Computed values

Compound  Symmetry  System  Functional  Remark  Result
the gas-phase dissociative ionization e⁻ + Mg(NH2)2 → Mg(NH2)⁺ + NH2 + 2 e⁻  -  -  r2SCAN-D4//ωB97X-D3(BJ)  not checked against measurements  thermochemical threshold energy at 0 K 10.53 eV
bare Pt(111) surface  -  one impact of a neutral 14.3 eV Xe atom, θi = 45° from the normal, impact parameters b1 = 1.63 Å and b2 = 1.95 Å (both top-layer Pt), Ts = 0 K, depth = 0 at the topmost host atom, negative above  r2SCAN molecular dynamics  one trajectory, not a mean  kinetic energy of the slab (at 89.2 fs) 0.47 eV; kinetic energy of the slab (at 96.3 fs) 1.21 eV; kinetic energy of the slab (at 128.4 fs) 4.09 eV; kinetic energy of the slab (at 171.5 fs) 3.28 eV; kinetic energy of the slab (at 213.3 fs) 2.20 eV; kinetic energy of the slab (at 255.2 fs) 1.95 eV
β-trisilicon tetranitride  -  zinc-on-silicon substitution, q = -2, n_def = 1 × 10²⁰ cm⁻³, no scattering by free carriers  r2SCAN + T-matrix and Boltzmann transport  this method missed its lab check on dopants that give free carriers; this method makes the pure crystal's conductivity far too high  mean phonon-defect scattering rate from the mass change alone (2 THz) 0.25 ns⁻¹; mean phonon-defect scattering rate from the mass change alone (3 THz) 2.0 ns⁻¹; mean phonon-defect scattering rate from the mass change alone (4 THz) 5.8 ns⁻¹; mean phonon-defect scattering rate from the mass change alone (6 THz) 58 ns⁻¹; mean phonon-defect scattering rate from the mass change alone (8 THz) 65 ns⁻¹; mean phonon-defect scattering rate from the mass change alone (12 THz) 45 ns⁻¹
bare RuAl(110)  -  surface Ru atom (bonded to H, 6 Al and 4 Ru; level with the adsorbate-free surface's top heavy atom) beside intact adsorbed SiMe3(NMe2), coverage 1.00 per nm²  RPBE ΔSCF on r2SCAN+rVV10 geometries  its lab check passed, but had no case like this  core-level Ru 3d5/2 binding-energy shift (relative to the substrate's own line) -0.08 eV
diamond cubic elemental silicon  -  beryllium interstitial, total magnetization (μB): 1 for q = +1, 0 for q = 0, metastable minimum for q = 0  HISS  this method missed its lab check  transition level above valence band (+1/0) 1.20 eV; transition level below conduction band (+1/0) 0.22 eV
the aqueous reaction H2O2 + SiH(OSiH3)3 → H2O + Si(OH)(OSiH3)3  -  undissociated molecules at 1 mol/L in pure water, no explicit solvent  DLPNO-CCSD(T)/CBS//B3LYP-D4 plus ωB97M-V/SMD solvation  checked against only a few measurements  Gibbs energy of reaction at 25 °C -454.7 kJ/mol
Al/Ir-terminated IrAl(110) with one Al atom 2.2 Å below the surface replaced by Sb  -  -  RPBE on rescaled rev-vdW-DF2 geometries  the same calculation in rev-vdW-DF2 missed its lab check on pure metals  substitution energy (Sb taken from gaseous SbH3 minus 3/2 H2, Al returned to solid Al) 1.99 eV; segregation energy (from the like site 4.4 Å deep, negative if this site is favored) -0.72 eV
the gas-phase protolysis RhCp(CO)2 + HCl → RhCl(CO)2 + CpH  -  -  ωB97X-D3(BJ)  -  Rh-Cl distance (new bond in the first product) 2.24 Å; Rh-Cl Mayer bond order (new bond in the first product) 0.84; Hirshfeld charge on the Rh in the first product 0.27 e; H-C distance (new bond in the second product) 1.11 Å; H-C Mayer bond order (new bond in the second product) 0.92
gaseous GeMe  -  name: methylgermanium  binary-encounter-Bethe (BEB) theory on Hartree-Fock orbitals with an ωB97M-V threshold  not checked against measurements  total electron-impact ionization cross section at 8 eV 0.289 Å²; total electron-impact ionization cross section at 10 eV 0.905 Å²; total electron-impact ionization cross section at 12 eV 1.71 Å²; total electron-impact ionization cross section at 15 eV 2.66 Å²; total electron-impact ionization cross section at 20 eV 4.39 Å²; total electron-impact ionization cross section at 30 eV 6.39 Å²
gas-phase dissociative electron attachment e⁻ + Zr(NMe2)2(OH)2 → Zr(NMe2)(OH)2 + NMe2⁻  -  -  r2SCAN-D4//ωB97X-D3(BJ)  not checked against measurements  thermochemical threshold energy at 0 K 3.02 eV
TiN (titanium(III) nitride)  Fm-3m  (501) slab, unreconstructed (100) vicinal  LDA on rescaled PBEsol geometries  not checked against measurements  surface energy 2.1 J/m²
one Rh atom on free-standing monolayer 1H-MoSe2 with a vacancy of one Mo and three of its Se neighbours (cut from the upper face)  -  where it lands from above, in a periodic sheet of 77 atoms  HSE06+rVV10 on r2SCAN+rVV10 geometries  -  highest filled level relative to the vacuum (on the atom's side) -5.64 eV; lowest empty level relative to the vacuum (on the atom's side) -4.63 eV
HfMo2  Fd-3m  -  r2SCAN + spin-orbit coupling  not checked against measurements  ballistic conductance per area (across the (001) plane) 0.611 ×10¹⁵ S/m²; ballistic conductance per area (across the (110) plane) 0.618 ×10¹⁵ S/m²; ballistic conductance per area (across the (111) plane) 0.604 ×10¹⁵ S/m²; ballistic conductance per area (mean over all planes) 0.616 ×10¹⁵ S/m²
gaseous SiCl2(OH2)⁻  -  doublet, in loosely held pieces, anion of: aquadichlorosilicon  ωB97X-D3(BJ)  -  Hirshfeld charge on the Si atom -0.25 e; Hirshfeld charge on each Cl atom -0.31 e; Hirshfeld spin population on the Si atom 0.83; Hirshfeld spin population on each Cl atom 0.08
bare W(110) surface  -  reaction Mo(CO)6 → Mo(CO)5* + CO* (dissociative adsorption), cell cross-section 1.13 nm² parallel to the surface  RPBE//r2SCAN+rVV10  r2SCAN+rVV10 missed its lab check on barriers; a barrierless path may exist; a lower path may exist  activation barrier (from the adsorbed state) -0.05 eV; transition-state energy (relative to the separated reactants) -1.84 eV; reverse barrier 0.72 eV; overall barrier (largest rise from any state to a later one) 0.00 eV
reaction TiI(g) + e⁻ → Ti⁺(g) + I⁻(g) + e⁻  -  -  ωB97M-V//ωB97X-D3(BJ)  not checked against measurements; unsure, as CCSD(T) disagrees  thermochemical threshold energy at 0 K 6.52 eV
O-transfer step from adsorbed CH3O to the Co(0001) surface, CH3O* → CH3* + O*  -  -  rev-vdW-DF2  not checked against measurements  reaction energy (each species adsorbed separately) -0.48 eV
amorphous InGaZnO4 cooled from the melt at 270 K/ps  -  18 non-hydroxyl O atoms (those within 4 Å of the defect) at an O vacancy holding two H (charge +2; as one H on metal and a hydroxyl; the missing O was bonded to 2 In and 1 Ga; nearest metals Ga at 1.8 Å, In at 2.4 Å, Zn at 2.9 Å, In at 3.0 Å and In at 3.7 Å)  r²SCAN  not checked against measurements; a learned potential made the glass; without the cell's charged background, about 0.2 eV higher per unit of positive charge  mean initial-state O 1s binding-energy shift (relative to the same atoms without the defect) 0.11 eV
reaction Ta((CH3)3CN)(N(CH3)2)2(NH)* → Ta((CH3)3CN)(HN(CH3)2)(N(CH3)2)N* on N-terminated ε-TaN(10-11)  -  -  harmonic transition-state theory on r2SCAN+rVV10//rev-vdW-DF2  the same calculation in rev-vdW-DF2 missed its lab check on barriers  log10 of the forward rate constant in s⁻¹ (200 °C) 1.7; log10 of the forward rate constant in s⁻¹ (300 °C) 3.8; log10 of the forward rate constant in s⁻¹ (400 °C) 5.3; log10 of the backward rate constant in s⁻¹ (300 °C) 4.0
ferroelectric orthorhombic zirconium(IV) oxide  -  indium-on-zirconium substitution, chemical potentials referenced to the elemental phases  r2SCAN with HSE06 band edges  not checked against measurements  formation energy with Fermi level in mid gap 6.09 eV; most stable charge with Fermi level in mid gap -1 e
gas-phase dissociation AlH(iBu)⁺ → AlH⁺ + iBu  -  -  ωB97M-V//ωB97X-D3(BJ)  not checked against measurements  dissociation energy at 0 K 3.89 eV
O-site vacancy in amorphous quaternary In–Ga–Zn–O, In:Ga:Zn = 5:1:3  -  EF = E_CBM, μ = ½E(O2)  r²SCAN  a learned potential made the glass; not checked against measurements  standard deviation over samples of the formation energy at the most stable site (charge +2) 0.05 eV; standard deviation over samples of the formation energy at the most stable site (charge 0) 0.17 eV
HfZrO4  P-1  interstitial C, an ordered alloy  HSE06  a further charge may be stable; a lower state may be missing; this method missed its lab check  highest stable charge 4 e; lowest stable charge 0.00 e
gas-phase DEA reaction HfFCl + e⁻ → HfF⁻ + Cl  -  -  CCSD(T)//ωB97X-D3(BJ)  not checked against measurements; spin-contaminated  thermochemical threshold energy at 0 K 4.86 eV